Crystal; Symmetry; Theory; Result
Mg8Ni2Pd; C2/m; DFT-r2SCAN; "Ni 3d orbital occupancy per atom 9.2; occupied Ni 3d band centre relative to E_F -1.51 eV; Pd 4d orbital occupancy per atom 9.7; occupied Pd 4d band centre relative to E_F -3.13 eV"
Au3Ga4PtSr2; P-4m2, tetragonal; DFT-r2SCAN; "Ga 4p orbital occupancy per atom 2.4; occupied Ga 4p band centre relative to E_F -3.10 eV"
FrGdMo2O8; P2/c, monoclinic; r2SCAN+U; "O 2p orbital occupancy per atom 4.8; O 2p-band center vs. VBM (occupied states) -1.97 eV"
FeSiW; Pnma, orthorhombic; DFT-r2SCAN; "W 5d orbital occupancy per atom 5.2; occupied W 5d band centre relative to E_F -3.40 eV; Fe 3d orbital occupancy per atom 6.9; occupied Fe 3d band centre relative to E_F -2.89 eV; Si 3p orbital occupancy per atom 3.0; occupied Si 3p band centre relative to E_F -4.91 eV"
S8SnTi4; R-3m, rhombohedral; DFT-r2SCAN; "Ti 3d orbital occupancy per atom 2.7; occupied Ti 3d band centre relative to E_F -3.49 eV; Sn 5s orbital occupancy per atom 1.8; occupied Sn 5s band centre relative to E_F -6.30 eV; Sn 5p orbital occupancy per atom 1.5; S 3p orbital occupancy per atom 4.6"
BiBr8CsSn2; P-1, triclinic; r2SCAN+rVV10; "Cs 5p orbital occupancy per atom 6.0; Cs 5p-band center vs. VBM (occupied states) -7.38 eV; Bi 6s orbital occupancy per atom 2.0; Bi 6s-band center vs. VBM (occupied states) -10.11 eV; Bi 6p orbital occupancy per atom 2.0; Sn 5s orbital occupancy per atom 1.9"
Ba8SSb5; I-4, tetragonal; r2SCAN+rVV10; "S 3p orbital occupancy per atom 5.4; occupied S 3p band centre relative to E_F -2.36 eV"
C2H4BrN3; P21/c, monoclinic; r2SCAN+rVV10; "C 2p orbital occupancy per atom 2.4; C 2p-band center vs. VBM (occupied states) -6.02 eV; H 1s orbital occupancy per atom 0.5; H 1s-band center vs. VBM (occupied states) -7.54 eV; N 2p orbital occupancy per atom 3.3; N 2p-band center vs. VBM (occupied states) -5.75 eV"
ClGdO4Se; C2/m, monoclinic; DFT-r2SCAN; "Gd 5d orbital occupancy per atom 1.1; Gd 5d-band center vs. VBM (occupied states) -3.59 eV; Gd 4f orbital occupancy per atom 7.1; Gd 4f-band center vs. VBM (occupied states) -3.39 eV; Se 4p orbital occupancy per atom 1.4; Se 4p-band center vs. VBM (occupied states) -6.60 eV"
FeO11P3; C2/c, monoclinic; r2SCAN+U; "Fe 3d orbital occupancy per atom 5.5; Fe 3d-band center vs. VBM (occupied states) -6.04 eV; P 3p orbital occupancy per atom 1.1; P 3p-band center vs. VBM (occupied states) -5.77 eV; O 2p orbital occupancy per atom 4.8; O 2p-band center vs. VBM (occupied states) -3.39 eV"
Al6InZn12; R-3m, rhombohedral; DFT-r2SCAN; "Al 3p orbital occupancy per atom 3.0; occupied Al 3p band centre relative to E_F -3.82 eV"
LiAgIn2I4; P2/m; r2SCAN+rVV10; "Ag 4d orbital occupancy per atom 9.9; Ag 4d-band center vs. VBM (occupied states) -3.46 eV; In 5s orbital occupancy per atom 1.9; In 5s-band center vs. VBM (occupied states) -3.38 eV; In 5p orbital occupancy per atom 1.0; I 5p orbital occupancy per atom 5.4"